Computed values

Task: estimate the r2SCAN result for Ti8Mn2Co5Rh (I4/mmm) (remark: doubtful: it includes the strain energy of another functional's geometry).
Answer: Ti4MnRh3–Ti4MnCo3 mixing energy (P4/mmm endmembers as reference) -52.14 meV atom⁻¹